* Σ11 (113)[1-10] symmetric tilt grain boundary in fcc Cu, pulled along its normal at 0 K with the lateral lattice held, 22-site bicrystal 2.5 Å across at its narrowest with boundaries 12 Å apart, 450 eV cutoff, strain counted from the clean bicrystal's length: DFT (r2SCAN) distance between the Cu-Cu neighbours that the load stretches most (at 0% strain) 2.39 Å, radius of the largest empty sphere between nuclei at 0% strain 1.9 angstrom